We ran DFT (PBE) on HfTiW2Si4 [Pmm2] and found that its density of states within about 0.2 eV of the Fermi energy is 0.451 states/eV per atom.
When Ba2TiVS6 [P-3m1] (+1.5% uniaxial strain along [11-20]) is calculated with DFT (PBEsol) (remark: doubtful), the density of states within about 0.2 eV of the Fermi energy is 0.337 states/eV per atom.
We ran PBE+D3(BJ) on VSe2 [R-3m] and found that its density of states within about 0.2 eV of the Fermi energy is 0.641 states/eV per atom, its Fermi-surface average of v_F is 3.346 10⁵ m/s, its spin polarisation of the electronic states near the Fermi level is -2.74 %, its largest atomic spin magnetic moment is 0.456 Bohr magnetons, its Drude ħω_p (rms average over x, y and z) is 3.332 eV and its bare in-plane plasma frequency ω_p,ab is 3.975 eV.
When Fe2CoNi [P4/mmm] is calculated with DFT (PBEsol), the density of states within about 0.2 eV of the Fermi energy is 1.177 states/eV per atom, the spin polarisation of the electronic states near the Fermi level is -75.20 % and the largest atomic spin magnetic moment is 2.681 Bohr magnetons.
We ran AM05 on CaF2-type CoSi2 (-1.5% biaxial strain in the (111) plane) and found that its density of states within about 0.2 eV of the Fermi energy is 0.330 states/eV per atom and its Fermi-surface average of v_F is 7.636 10⁵ m/s.
We ran DFT (PBEsol) on FeCoSi4 [R-3m] (+2.4% biaxial strain in the (0001) plane) and found that its density of states within about 0.2 eV of the Fermi energy is 0.574 states/eV per atom and its half-trace of the in-plane stress tensor (compression negative) is 6.720 GPa.
We ran DFT-LDA on MnRh3B2C2 [P-6m2] and found that its density of states within about 0.2 eV of the Fermi energy is 0.288 states/eV per atom.
When CGeSi4 [Imm2] (+3% uniaxial strain along [100]) is calculated with WC, the density of states within about 0.2 eV of the Fermi energy is 0.103 states/eV per atom.
When Co2FeCd [Fm-3m] (on the lattice of Co2FeAl) is calculated with revPBE, the density of states within about 0.2 eV of the Fermi energy is 0.803 states/eV per atom, the Fermi-surface average of v_F is 2.834 10⁵ m/s, the spin polarisation of the electronic states near the Fermi level is -52.55 % and the largest atomic spin magnetic moment is 2.660 Bohr magnetons.
We ran rev-vdW-DF2 on TaMoS2Te2 [P-6m2] (-0.8% uniaxial strain along [0001]) and found that its density of states within about 0.2 eV of the Fermi energy is 0.737 states/eV per atom, its strain energy is 0.372 meV atom⁻¹ and its uniaxial stress σ (positive in tension) is -0.459 GPa.
When YGe3 [Cmcm] is calculated with DFT (PBEsol), the density of states within about 0.2 eV of the Fermi energy is 0.321 states/eV per atom.
We ran r²SCAN+rVV10 on In2GaSeS3 [P3m1] (at 1.5 GPa) and found that its density of states within about 0.2 eV of the Fermi energy is 0.432 states/eV per atom.
When HfZr2Nb2N5 [R3m] (-0.8% biaxial strain in the (0001) plane) is calculated with DFT (PBE), the density of states within about 0.2 eV of the Fermi energy is 0.353 states/eV per atom, the strain energy is 1.853 meV atom⁻¹ and the half-trace of the in-plane stress tensor (compression negative) is -3.453 GPa.
When Fe2CoPd [P4/mmm] is calculated with revTPSS, the density of states within about 0.2 eV of the Fermi energy is 0.621 states/eV per atom, the Fermi-surface average of v_F is 3.767 10⁵ m/s, the spin polarisation of the electronic states near the Fermi level is -56.82 % and the largest atomic spin magnetic moment is 2.850 Bohr magnetons.
We ran DFT-LDA on L12 TiZn3 [Pm-3m] and found that its density of states within about 0.2 eV of the Fermi energy is 0.756 states/eV per atom, its Fermi-surface average of v_F is 3.709 10⁵ m/s, its shear modulus (VRH average) is 53.67 GPa, its E_Hill is 141.3 GPa, its elastic constant C11 is 161.3 GPa and its elastic constant C12 is 111.9 GPa.
When MnVAs2 [P-3m1] (on the lattice of MnVSb2) is calculated with DFT-LDA, the density of states within about 0.2 eV of the Fermi energy is 1.090 states/eV per atom, the Fermi-surface average of v_F is 2.058 10⁵ m/s, the spin polarisation of the electronic states near the Fermi level is 47.16 % and the largest atomic spin magnetic moment is 3.435 Bohr magnetons.
We ran DFT (PBEsol) on Cu2NiSn [Pm] (-1% uniaxial strain along [100]) and found that its density of states within about 0.2 eV of the Fermi energy is 0.444 states/eV per atom, its strain energy is 0.528 meV atom⁻¹ and its uniaxial stress σ (positive in tension) is -1.120 GPa.
We ran revPBE on FePt2Ni [P4/mmm] (-1% uniaxial strain along [001]) and found that its density of states within about 0.2 eV of the Fermi energy is 0.794 states/eV per atom, its Fermi-surface average of v_F is 3.741 10⁵ m/s, its spin polarisation of the electronic states near the Fermi level is -53.68 % and its largest atomic spin magnetic moment is 3.177 Bohr magnetons.
When TaTi3Si4 [Pmmm] is calculated with DFT (PBEsol), the density of states within about 0.2 eV of the Fermi energy is 0.597 states/eV per atom.
When TaNb2CN2 [Immm] (+1.5% uniaxial strain along [010]) is calculated with DFT (PBE), the density of states within about 0.2 eV of the Fermi energy is 0.436 states/eV per atom.
When ordered Hf0.5Zr0.5C [P4/mmm] is calculated with r2SCAN meta-GGA, the density of states within about 0.2 eV of the Fermi energy is 0.123 states/eV per atom.
When VMoN2 [R-3m] (on the lattice of TaMoN2) is calculated with r2SCAN meta-GGA (remark: doubtful), the density of states within about 0.2 eV of the Fermi energy is 0.841 states/eV per atom, the Fermi-surface average of v_F is 2.323 10⁵ m/s, the spin polarisation of the electronic states near the Fermi level is 29.42 % and the largest atomic spin magnetic moment is 1.635 Bohr magnetons.
When V3GeN [Cmcm] (at 10 GPa) is calculated with rev-vdW-DF2, the density of states within about 0.2 eV of the Fermi energy is 0.718 states/eV per atom.
We ran AM05 on GeSiCSn [Cm] and found that its density of states within about 0.2 eV of the Fermi energy is 0.305 states/eV per atom.